First-principles data

At the PET-OMat-S (machine-learned potential) level, a (100) slab of lanthanum iron germanide LaFeGe3 (I4mm, No. 107) (4.3 Å film) shows a specific surface energy of 1.0 J/m^2.
According to r2SCAN+SOC, a (100) slab of cesium lithium cadmium telluride CsLiCdTe2 (I-4m2, No. 119) (4.6 Å film) (remark: doubtful: it includes the strain energy of another functional's geometry) has a specific surface energy of 0.3 J/m^2.
At the PET-OMat-S (machine-learned potential) level, a (110) slab of vanadium phosphide V3P (I-4, No. 82) (13.1 Å film) shows a specific surface energy of 2.2 J/m^2.
At the r2SCAN+D3(BJ) level, a (010)-oriented Ca2SiO4 surface (C2/c, No. 15) (11.0 Å film) shows a specific surface energy of 0.9 J/m^2.
According to HSE12s, the (001) surface of NbRh8 (I4/mmm) (5.7 Å film) (remark: doubtful: it includes the strain energy of another functional's geometry) has a specific surface energy of 2.9 J/m^2.
At the PET-OMAD-S (machine-learned potential) level, a (11-20)-oriented intermetallic SrRhZnIn surface (R3m, No. 160) (4.4 Å film) shows a specific surface energy of 0.8 J/m^2.
According to r²SCAN, a (11-20)-oriented Hf2N2Se surface (P63/mmc, No. 194) (5.4 Å film) has a specific surface energy of 1.4 J/m^2.
According to HSE, a (100) slab of lithium niobium oxide Li3NbO4 (I4/mmm, No. 139) (6.1 Å film) has a specific surface energy of 0.7 J/m^2.
At the HSEsol level, a (010)-oriented intermetallic FePt3Ga surface (C2/c, No. 15) (14.5 Å film) (remark: doubtful: it includes the strain energy of another functional's geometry) shows a specific surface energy of 2.2 J/m^2.
According to GGA-PBEsol, the (11-20) surface of Ru3Ir (P-6m2) (5.4 Å film) has a specific surface energy of 3.8 J/m^2.
At the HISS level, a (100)-oriented La2YNi2B2N3 surface (I4/mmm, No. 139) (7.3 Å film) (remark: doubtful: it includes the strain energy of another functional's geometry) shows a specific surface energy of 1.6 J/m^2.
At the HSE12s level, the (10-10) surface of Ni6Ge2Si (P-62m) (16.7 Å film) (remark: doubtful: it includes the strain energy of another functional's geometry) shows a specific surface energy of 2.0 J/m^2.
At the GGA-PBEsol level, a (100) slab of strontium nickel hydride Sr2NiH5 (I4mm, No. 107) (7.8 Å film) shows a specific surface energy of 0.8 J/m^2.
At the GGA-PBEsol level, a (001)-oriented intermetallic Ti2Nb surface (I4/mmm, No. 139) (4.4 Å film) shows a specific surface energy of 1.8 J/m^2.
According to PET-OMAD-S (machine-learned potential), the (110) surface of BaZnOS (Pca21) (10.2 Å film) has a specific surface energy of 0.5 J/m^2.
At the HISS level, a (010) slab of barium palladium oxide BaPdO3 (C2/m, No. 12) (8.4 Å film) (remark: doubtful: it includes the strain energy of another functional's geometry) shows a specific surface energy of 0.8 J/m^2.
At the r²SCAN level, a (100)-oriented intermetallic SrAu2Al2 surface (P4/nmm, No. 129) (4.4 Å film) shows a specific surface energy of 0.9 J/m^2.
According to HISS, a (11-20)-oriented ordered Cd0.25Zn0.75S surface (R3m, No. 160) (7.7 Å film) (remark: doubtful: it includes the strain energy of another functional's geometry) has a specific surface energy of 0.4 J/m^2.
At the GGA-PBEsol level, a (11-20)-oriented intermetallic Ti4TaRu3Cu2 surface (R3m, No. 160) (4.3 Å film) shows a specific surface energy of 2.2 J/m^2.
At the HSE12s level, the (10-10) surface of WCoGe (P-62m) (20.7 Å film) (remark: doubtful: it includes the strain energy of another functional's geometry) shows a specific surface energy of 1.4 J/m^2.
At the MACE-MPA-0 (machine-learned potential) level, a (110)-oriented intermetallic Ti2TaMn surface (P4/mmm, No. 123) (4.2 Å film) shows a specific surface energy of 1.9 J/m^2.
According to PET-OMat-S (machine-learned potential), a (100)-oriented intermetallic FeCo3Pd3 surface (Imm2, No. 44) (5.3 Å film) has a specific surface energy of 1.9 J/m^2.
According to GGA-PBEsol, a (100)-oriented intermetallic ZrCoPt2 surface (I4/mmm, No. 139) (7.8 Å film) has a specific surface energy of 2.5 J/m^2.
At the EAM (force field) level, a (010)-oriented intermetallic TaWMo2 surface (Immm, No. 71) (11.2 Å film) shows a specific surface energy of 2.3 J/m^2.
At the AM05 level, the (001) surface of GeO2 (C2/m) (10.6 Å film) (remark: doubtful: it includes the strain energy of another functional's geometry) shows a specific surface energy of 0.5 J/m^2.
At the r2SCAN+rVV10 level, the (001) surface of K2NiCl4 (I4/mmm) (15.0 Å film) (remark: doubtful: it includes the strain energy of another functional's geometry) shows a specific surface energy of 0.2 J/m^2.
At the r²SCAN level, a (010) slab of titanium ruthenium silicide TiRuSi (Pnma, No. 62) (3.9 Å film) shows a specific surface energy of 2.2 J/m^2.
According to GGA-PBEsol, a (110)-oriented intermetallic RhPt5Pd4 surface (P4/mmm, No. 123) (5.8 Å film) has a specific surface energy of 2.2 J/m^2.
According to BEEF-vdW, a (100)-oriented ordered Mg0.2Zn0.8Se surface (I-4, No. 82) (9.0 Å film) (remark: doubtful: it includes the strain energy of another functional's geometry) has a specific surface energy of 0.7 J/m^2.
At the PET-OMat-S (machine-learned potential) level, a (11-20) slab of strontium palladium antimonide SrPdSb (P63/mmc, No. 194) (4.5 Å film) shows a specific surface energy of 0.7 J/m^2.
At the r2SCAN+D3(BJ) level, a (11-20)-oriented Zr4AsN2S surface (P-6m2, No. 187) (6.8 Å film) shows a specific surface energy of 2.1 J/m^2.
According to HSEsol, a (100)-oriented intermetallic V2WCr3 surface (Cmmm, No. 65) (4.1 Å film) (remark: doubtful: it includes the strain energy of another functional's geometry) has a specific surface energy of 3.7 J/m^2.